At the r2SCAN level, Ca5Pd2Si in I4/mcm shows a mean Bader charge (Ca) of 1.27 e, a mean Bader charge (Pd) of -1.85 e and a mean Bader charge (Si) of -2.60 e. At the r²SCAN+rVV10 level, rhombohedral BaYS2 in R3m, rhombohedral shows a volume of 25.8 Å³ per atom. According to r2SCAN, tetragonal Ba2MgAg4Al3 in P-4m2, tetragonal has a states at the Fermi level of 0.73 per eV per atom. At the r²SCAN+U level, monoclinic BaCoO3 (barium cobaltite) in C2, monoclinic shows an electron mass (at 8° from a) of 2.8 m_e, an electron mass (along b) of 3.4 m_e and an electron mass (at 8° from the normal to the ab plane) of 13 m_e. At the r2SCAN level, monoclinic Sr4PdIn in C2/c, monoclinic shows a plasma frequency of 1.92 eV, a rms Fermi velocity of 2.96 ×10⁵ m/s, a resistivity times mean free path of 42.8 ×10⁻¹⁶ Ω m², a lowest plasma frequency of 1.85 eV, a highest plasma frequency of 2.04 eV and a resistivity times mean free path along best axis of 40.7 ×10⁻¹⁶ Ω m². At the HSE06 level, tetragonal InSn2Sb3 in I4/mmm, tetragonal shows a computed band gap of 0.00 eV. According to r2SCAN, tetragonal Ca2PdAl12 in P4/nbm, tetragonal has a mean Bader basin volume (Ca) of 14.6 Å³, a mean Bader basin volume (Pd) of 34.1 Å³ and a mean Bader basin volume (Al) of 19.0 Å³. At the r²SCAN+rVV10 shifted to the HSE06 gap level, tetragonal BaSrSeF2 in P4mm, tetragonal shows a refractive index at 589 nm (across c) of 1.92 and a refractive index at 589 nm (along c) of 1.85.